r2SCAN gives Ag diffusion along the Σ17 (410)[001] symmetric tilt grain boundary in fcc Cu (remark: this method missed its lab check) a relative stability of substitutional Ag (energy above the lowest-energy Ag state there) of 0.00 eV, an excess energy of the Ag_Cu–V_Cu defect complex over the most favorable Ag state there of 0.46 eV and an energy of interstitial or interstitialcy Ag above the most favourable Ag configuration there of 0.33 eV.